DFT results

| Crystal | System | Method | Remark | Log10 of the equilibrium fractional coverage by the intact molecule, ignoring reactions (250 °C) |
|---|---|---|---|---|
| amorphous SiO2 with 4.1 OH per nm² | Mo(CO)6 adsorbed on a full inhibitor layer of butanoic acid (bound by nPrCOOH + OH* → C4H7O2* + H2O; 3.4 per nm²), less one molecule per cell,, 1.45 nm² cell, gas at 10 Pa | transition-state theory on optB88-vdW//r2SCAN+rVV10 | not checked against measurements; one patch of a glass that a learned potential made; the slab has a lower form; with estimated vibrations | -4.8 |